Computed values

Crystal & Symmetry & System & Theory & Remark & Result \\
\hline
Hf2ZrSiO8 & P-42m & on the lattice of Hf2ZrTiO8 & LAK & doubtful & direction-averaged hole mass mh (harmonic mean) 3.353 mₑ \\
Na2YSbTe4 & P2/m & - & PBEsol & - & direction-averaged hole mass mh (harmonic mean) 0.293 mₑ; G_Hill 18.20 GPa; VRH Young's modulus 45.77 GPa; Poisson's ratio (Hill) 0.257; polycrystalline P-wave velocity 3.286 km s⁻¹ \\
C18H18Cl2N2O2 & P-1 & - & r²SCAN+rVV10 & doubtful & direction-averaged hole mass mh (harmonic mean) 3.063 mₑ \\
KAg2PSe4 & I222 & - & rSCAN & - & direction-averaged hole mass mh (harmonic mean) 0.368 mₑ \\
AlInSi2Te6 & P312 & - & rev-vdW-DF2 & doubtful: two programs disagree under rev-vdW-DF2 & direction-averaged hole mass mh (harmonic mean) 0.483 mₑ \\
AlPb2NbO6 & Amm2 & - & r2SCAN & - & direction-averaged hole mass mh (harmonic mean) 0.513 mₑ \\
C6H2B2Cl2S4 & P-1 & under 2 GPa pressure & HSE06+D3 & doubtful & direction-averaged hole mass mh (harmonic mean) 2.059 mₑ \\
WMoS3Se & - & atomically thin sheet, +2% in-plane uniaxial strain perpendicular to the shortest lattice vector & HISS & doubtful & direction-averaged hole mass mh (harmonic mean) 0.386 mₑ \\
Sr2Ta2O7 & Cmcm & - & r2SCAN & doubtful & direction-averaged hole mass mh (harmonic mean) 1.841 mₑ \\
Mg2SnO4 & C2/m & - & PBEsol & doubtful & direction-averaged hole mass mh (harmonic mean) 2.879 mₑ \\
GaSbO4 & Pnc2 & - & PBEsol & doubtful & direction-averaged hole mass mh (harmonic mean) 2.644 mₑ \\
MgPb4SSe4 & I4/m & +1% biaxial strain parallel to (001) & r2SCAN & - & direction-averaged hole mass mh (harmonic mean) 0.230 mₑ \\
YAgSSe & P21 & at 4 GPa & LAK & - & direction-averaged hole mass mh (harmonic mean) 0.550 mₑ \\
Na4Li4HfSnO8 & P-1 & - & PBEsol & doubtful & direction-averaged hole mass mh (harmonic mean) 1.439 mₑ \\
PbLa2O4 & Fd-3m & - & r2SCAN & - & direction-averaged hole mass mh (harmonic mean) 1.036 mₑ \\
C2H6Cl5SeTa & Cmc21 & +2.25% shear, axes [001] and [100] & r²SCAN+D3(BJ) & doubtful: the cell may not be fully relaxed & direction-averaged hole mass mh (harmonic mean) 4.195 mₑ; strain energy 0.046 meV per atom; τ_shear 0.066 GPa \\